With scalar-relativistic PBE0, we obtain for an isolated neutral Be–Ne atom pair (lowest electronic state found, relative to the separate atoms) (remark: not checked against measurements) an interaction energy (2 Å apart) of 0.580 eV, an interaction energy (2.2 Å apart) of 0.364 eV, an interaction energy (2.4 Å apart) of 0.218 eV, an interaction energy (2.6 Å apart) of 0.123 eV, an interaction energy (2.8 Å apart) of 0.065 eV and an interaction energy (3 Å apart) of 0.032 eV. Calculations on the reaction BuSH → SBu* + H* (by S-H scission; BuSH = butanethiol) on bare Rh(111) surface (0.99 nm² cell, gas at 10 Pa) with transition-state theory on optB88-vdW//r²SCAN+rVV10 (remark: r2SCAN+rVV10 missed its lab check on sticking probabilities; its electronic state is in doubt; r2SCAN+rVV10's magnetism here may be an artefact) yield a log10 of the net rate per site in s⁻¹, ignoring competing reactions (150 °C) of 4.4, a log10 of the net rate per site in s⁻¹, ignoring competing reactions (250 °C) of 4.4, a log10 of the net rate per site in s⁻¹, ignoring competing reactions (350 °C) of 4.3 and a log10 of the net rate per site in s⁻¹, ignoring competing reactions (450 °C) of 4.3. Calculations on an F atom (bonded to C, and to Zr of the surface) of intact adsorbed hexafluoroacetylacetone (enol) on pristine (-111) facet of m-ZrO2 (coverage 0.75 per nm²) with HSE06 ΔSCF on r²SCAN+rVV10 geometries (remark: its lab check passed, but had no case like this; at best metastable, as a reacted form is lower) yield a core-level F 1s binding energy (from the vacuum level of the adsorbate-free surface, calibrated to one measured line) of 692.78 eV. With r²SCAN+rVV10, we obtain for BaSnO3 (4H) (stress-free, space group P31c) (remark: not checked against measurements; the 4H hexagonal cell's phonons weren't tested) a mean bond length of Ba of 2.961 Å, an effective coordination number of Ba of 11.1, a mean bond length of Sn of 2.062 Å and an effective coordination number of Sn of 5.9. Calculations on a surface Al atom (bonded to 5 O, and to F of the adsorbate; 2.0 Å below the adsorbate-free surface's top heavy atom) beside intact adsorbed SiMe3F on amorphous Al2O3 with 7.2 OH groups/nm² (coverage 0.90 per nm²) with r²SCAN+rVV10 (remark: one small patch, and a learned potential made the glass; the surface is metastable, as it has a lower form) yield a shortest bond length Al-O of 1.82 Å, a longest bond length Al-O of 2.04 Å and a bond length Al-F (to the adsorbate) of 1.98 Å. Calculations on an O atom (bonded to 3 In and 1 Zn; 3.87 Å from the defect) at an O vacancy holding one H (charge +1; as H on metal; the missing O was bonded to 1 In and 2 Ga; nearest metals Ga at 1.8 Å, In at 2.3 Å, Ga at 2.7 Å, In at 3.6 Å and In at 3.6 Å) in amorphous In-Ga-Zn oxide (In:Ga:Zn = 4:1:1) with r²SCAN (remark: such values missed their lab check; a learned potential made the glass) yield a quadrupole coupling C_Q of ¹⁷O of -2.39 MHz and a field-gradient asymmetry η of 0.80. Calculations on SiFCH3* → SiCH3* + F* on the Si-terminated NbSi2(10-12) surface with optB88-vdW//rev-vdW-DF2 (remark: the same calculation in rev-vdW-DF2 missed its lab check; the surface itself rearranges) yield an activation barrier from the adsorbed reactant of 0.32 eV. With rev-vdW-DF2, we obtain for migration of the B atom deeper into Ru at its (0001) surface (1.7 B atoms/nm², from its most stable site on the surface to that up to 2.15 Å deep) (remark: not checked against measurements) an overall barrier (without zero-point energy) of 1.83 eV, a zero-point correction to the barrier of 0 eV and a rate prefactor (300 °C) of 5.6e+12 s⁻¹.